Simulation summary

When Au at the Ag position (site 1 of 5) in tetragonal Ag12AlSn3 (P4/mmm) (4.17% Au substitution) is calculated with r²SCAN, the D(E) averaged from about 0.4 eV below to about 0.4 eV above EF is 0.286 states/eV per atom. We ran vdW-DF3-opt1 on rhombohedral Ti2V11 (R-3m) and found that its D(E) averaged from about 0.4 eV below to about 0.4 eV above EF is 1.311 states/eV per atom. We ran GGA-PBEsol on rhombohedral SrEuCa12 (R-3) and found that its D(E) averaged from about 0.4 eV below to about 0.4 eV above EF is 1.610 states/eV per atom, its spin polarization near EF is 16.18 %, its maximum local spin moment is 7.135 μ_B and its energy of mixing ΔE_mix (reference states: EuCa6 and SrCa6, both in space group R-3) is 2.095 meV per atom. We ran GGA-PBEsol on triclinic Mo4MgAl19 (P1) (middle one of the dopant pairs) and found that its D(E) averaged from about 0.4 eV below to about 0.4 eV above EF is 0.242 states/eV per atom. We ran GGA-PBEsol on Ag substituting for Zn in MgZn2Al2 (I4/mmm) (1 in 10) and found that its D(E) averaged from about 0.4 eV below to about 0.4 eV above EF is 0.329 states/eV per atom. We ran BLYP on a neutral Pd-on-Ni antisite defect in tetragonal IrPdNi2Si2 (P4mm) (24-atom host supercell) and found that its D(E) averaged from about 0.4 eV below to about 0.4 eV above EF is 0.368 states/eV per atom. When Y at the Nb position in A15 Nb3Te (substituted fraction x = 1/24) is calculated with r²SCAN+rVV10, the D(E) averaged from about 0.4 eV below to about 0.4 eV above EF is 0.484 states/eV per atom. When V2CrRh5 (Amm2) is calculated with optB86b-vdW (remark: not the ground state), the D(E) averaged from about 0.4 eV below to about 0.4 eV above EF is 0.970 states/eV per atom, the spin polarization near EF is -4.94 % and the maximum local spin moment is 1.949 μ_B. We ran MS1 on tetragonal LaAg2SnGe (I4mm) and found that its D(E) averaged from about 0.4 eV below to about 0.4 eV above EF is 0.265 states/eV per atom. We ran r²SCAN on rhombohedral Ca3CoRhO6 (R-3c) (remark: doubtful: the run may have ended in a false, metastable or unconverged electronic or spin state) and found that its D(E) averaged from about 0.4 eV below to about 0.4 eV above EF is 0.402 states/eV per atom and its spin polarization near EF is -79.99 %. We ran MS-PBEl on a neutral Ba vacancy (site 2 of 2) in Ba3ScNb2O9 (P-3m1) (45-atom cell) (remark: doubtful: the average over energy may be far from the value at the Fermi level itself, and can even change the other way) and found that its D(E) averaged from about 0.4 eV below to about 0.4 eV above EF is 0.156 states/eV per atom. When monoclinic SrLaO4 (C2/m) is calculated with M11-L, the D(E) averaged from about 0.4 eV below to about 0.4 eV above EF is 0.927 states/eV per atom.